## beta-Si3N4 (P63/m, No. 176), Si vacancy, spin-1/2 center with charge -1 and roughly C1 symmetry
DD-PBE0 on HSE06 geometries results
spin population summed over all N atoms: 0.98 electrons
spin population summed over all Si atoms: 0.02 electrons

## sinoite (Si2N2O), Ti atom occupying a Si lattice site, Q = -2, S = 1, ~C1
r2SCAN on HSE06 geometries results
remark: this charge is never the stable one; the ground state is unsure
spin population summed over all N atoms: 0.21 electrons
spin population summed over all O atoms: 0.06 electrons
spin population summed over all Si atoms: 0.14 electrons
spin population summed over all Ti atoms: 1.58 electrons